First-principles data

* cerium arsenate (CeAsO₄) (space group #14): r²SCAN+U onset of opposite-spin states below the top of the valence band 2.63 eV, opposite-spin conduction band edge above the CBM 0.58 eV
* ZnV2O4 (space group P1): r²SCAN+U onset of opposite-spin states below the top of the valence band 0.13 eV, opposite-spin conduction band edge above the CBM 0.07 eV
* PuCa₂TlBr₈ (space group #10): r²SCAN+U onset of opposite-spin states below the top of the valence band 0.10 eV, opposite-spin conduction band edge above the CBM 1.68 eV
* PuCuNaCl₆ (space group #163): r²SCAN+U+rVV10 onset of opposite-spin states below the top of the valence band 0.23 eV, opposite-spin conduction band edge above the CBM 1.23 eV
* Yb₂(C₃H₂O₆)₃·6H₂O (space group #155): r²SCAN+rVV10 onset of opposite-spin states below the top of the valence band 0.02 eV, opposite-spin conduction band edge above the CBM 3.87 eV
* Eu₂CuS₂O₁₄Te₂ (space group #2): r²SCAN+U onset of opposite-spin states below the top of the valence band 0.20 eV, opposite-spin conduction band edge above the CBM 2.19 eV
* NbHgCs₂Br₆ (space group #166): r²SCAN+rVV10 onset of opposite-spin states below the top of the valence band 0.93 eV, opposite-spin conduction band edge above the CBM 0.44 eV
* ZnTi2(PO4)3 (space group R-3c): r²SCAN+U onset of opposite-spin states below the top of the valence band 2.77 eV, opposite-spin conduction band edge above the CBM 1.21 eV
* C₁₂H₈Br₂CoN₄ (space group #58): r²SCAN+rVV10 onset of opposite-spin states below the top of the valence band 0.11 eV, opposite-spin conduction band edge above the CBM 0.07 eV
* CeTl₂P₂S₇ (space group #14): r²SCAN+rVV10 onset of opposite-spin states below the top of the valence band 1.15 eV, opposite-spin conduction band edge above the CBM 0.39 eV
* ReLa₆O₁₂ (space group #148): r2SCAN onset of opposite-spin states below the top of the valence band 2.12 eV, opposite-spin conduction band edge above the CBM 0.31 eV
* AlNiLa₂O₆ (space group #12): r²SCAN+U onset of opposite-spin states below the top of the valence band 0.43 eV, opposite-spin conduction band edge above the CBM 1.71 eV
* TaCr₂Ba₄S₉ (space group #150): r2SCAN onset of opposite-spin states below the top of the valence band 1.36 eV, opposite-spin conduction band edge above the CBM 0.04 eV
* C₉H₁₅GdO₁₂ (space group #9): r²SCAN+rVV10 onset of opposite-spin states below the top of the valence band 0.00 eV, opposite-spin conduction band edge above the CBM 0.00 eV
* CoHPO₄·H₂O (space group #148): r²SCAN+U onset of opposite-spin states below the top of the valence band 0.01 eV, opposite-spin conduction band edge above the CBM 0.06 eV
* CaTiW(PO4)3 (space group Cc): r²SCAN+U onset of opposite-spin states below the top of the valence band 0.97 eV, opposite-spin conduction band edge above the CBM 0.80 eV
* TiOI (space group #59): r²SCAN+U+rVV10 onset of opposite-spin states below the top of the valence band 0.32 eV, opposite-spin conduction band edge above the CBM 0.70 eV
* chromium vanadate (CrVO₄) (space group #12): r²SCAN+U onset of opposite-spin states below the top of the valence band 1.51 eV, opposite-spin conduction band edge above the CBM 0.16 eV
* Cu₆OF₁₁ (space group #1): r2SCAN onset of opposite-spin states below the top of the valence band 0.08 eV, opposite-spin conduction band edge above the CBM 0.68 eV
* Li2YNpF8 (space group I-4): r²SCAN+U onset of opposite-spin states below the top of the valence band 4.73 eV, opposite-spin conduction band edge above the CBM 0.71 eV
* C₂₄H₂₄FeN₆O₂S₂ (space group #2): r²SCAN+rVV10 onset of opposite-spin states below the top of the valence band 1.39 eV, opposite-spin conduction band edge above the CBM 0.03 eV
* CoP2O6 (space group C2/c): r²SCAN+U onset of opposite-spin states below the top of the valence band 0.03 eV, opposite-spin conduction band edge above the CBM 0.11 eV
* Rb4Ce3ScSe8 (space group R-3m): r²SCAN+rVV10 onset of opposite-spin states below the top of the valence band 1.50 eV, opposite-spin conduction band edge above the CBM 0.09 eV
* TiAmO₃Cl (space group #12): r2SCAN onset of opposite-spin states below the top of the valence band 2.20 eV, opposite-spin conduction band edge above the CBM 1.31 eV
* α-NiK₃O₂: r2SCAN onset of opposite-spin states below the top of the valence band 0.50 eV, opposite-spin conduction band edge above the CBM 0.54 eV
* Sr₃AtO₇ (space group #8): r2SCAN onset of opposite-spin states below the top of the valence band 0.10 eV, opposite-spin conduction band edge above the CBM 0.11 eV
* PuCa₂RbCl₈ (space group #10): r²SCAN+U onset of opposite-spin states below the top of the valence band 1.25 eV, opposite-spin conduction band edge above the CBM 1.65 eV
* Tutton salt Cs₂Cr(SO₄)₂·6H₂O: r²SCAN+U onset of opposite-spin states below the top of the valence band 3.07 eV, opposite-spin conduction band edge above the CBM 0.37 eV
* Mg₂Gd₃Sb₃O₁₄ (space group #166): r2SCAN onset of opposite-spin states below the top of the valence band 0.09 eV, opposite-spin conduction band edge above the CBM 0.02 eV
* V₃OF₁₁ (space group #4): r²SCAN+U+rVV10 onset of opposite-spin states below the top of the valence band 0.26 eV, opposite-spin conduction band edge above the CBM 0.09 eV
* Cr₂NaCs₃Br₉ (space group #164): r²SCAN+U+rVV10 onset of opposite-spin states below the top of the valence band 1.16 eV, opposite-spin conduction band edge above the CBM 2.40 eV
* CrOCl (space group Pmmn): r²SCAN+U+rVV10 onset of opposite-spin states below the top of the valence band 1.61 eV, opposite-spin conduction band edge above the CBM 0.96 eV